DFT results

crystal & space group & case & method & calculated smallest direct gap [eV] \\
\hline
Cd2HgSe2Te & Cm & (010) surface, 6.6 Å film & PBEsol & 1.198 \\
Li3Ba2NbN4(001) & C2/c & film 19.1 angstroms in thickness & PBEsol & 1.795 \\